DFT results

Bi2CoTi4 (#15), neutral titanium vacancy defect, simulation box of 28 atoms
functional: DFT-LDA
density of states within about 0.4 eV of the Fermi level: 1.040 states/eV per atom

IrNiY2 (#225), neutral nickel vacancy defect, simulation box of 32 atoms
functional: HSE06 hybrid DFT
density of states within about 0.4 eV of the Fermi level: 0.414 states/eV per atom

BaCa2Mg9 (#12), tin substituting for magnesium (site 2 of 3), 1/27 substitution
functional: HISS
density of states within about 0.4 eV of the Fermi level: 0.479 states/eV per atom

PtPdNi4 (F-43m)
functional: HSE06 hybrid DFT
remark: doubtful: the run may have ended in a false, metastable or unconverged electronic or spin state
density of states within about 0.4 eV of the Fermi level: 0.458 states/eV per atom
spin polarisation near the Fermi level: -59.27 %
largest spin moment on one atom: 0.873 μB

CdLaPd (#157), neutral palladium self-interstitial, simulation box of 27 atoms
functional: GGA-PBEsol
density of states within about 0.4 eV of the Fermi level: 0.650 states/eV per atom

GeMo2Si7W2 (#99), neutral tungsten-on-molybdenum antisite (next to 1 Ge and 9 Si), simulation box of 48 atoms
functional: r2SCAN meta-GGA
density of states within about 0.4 eV of the Fermi level: 0.114 states/eV per atom

La2Pd7PtAl6 (Pm)
functional: AM05
density of states within about 0.4 eV of the Fermi level: 0.486 states/eV per atom

CaYPd5Si2 (P4/mmm)
functional: rev-vdW-DF2
density of states within about 0.4 eV of the Fermi level: 0.469 states/eV per atom

COZr4 (#30), neutral zirconium self-interstitial, simulation box of 24 atoms
functional: r2SCAN meta-GGA
density of states within about 0.4 eV of the Fermi level: 0.584 states/eV per atom

NbS3SeW (#11)
functional: r2SCAN+D3(BJ)
density of states within about 0.4 eV of the Fermi level: 0.412 states/eV per atom

Al8Fe5 (#217)
functional: optB86b-vdW
density of states within about 0.4 eV of the Fermi level: 0.569 states/eV per atom
spin polarisation near the Fermi level: -52.19 %
largest spin moment on one atom: 1.781 μB

Au5Sn (#155), bismuth substituting for tin, 1/4 substitution
functional: OFR2
density of states within about 0.4 eV of the Fermi level: 0.301 states/eV per atom

Ti (#12), tantalum substitutional (site 1 of 2), 1/36 substitution
functional: r2SCAN meta-GGA
density of states within about 0.4 eV of the Fermi level: 1.262 states/eV per atom

AlFe2Si (#221), neutral silicon-on-aluminum antisite (8-fold site), simulation box of 32 atoms
functional: r2SCAN meta-GGA
density of states within about 0.4 eV of the Fermi level: 0.746 states/eV per atom

YPtPdIn (P63mc)
functional: HSE06 hybrid DFT
density of states within about 0.4 eV of the Fermi level: 0.474 states/eV per atom

MoN3Ta2 (#26)
functional: HSE06 hybrid DFT
density of states within about 0.4 eV of the Fermi level: 0.326 states/eV per atom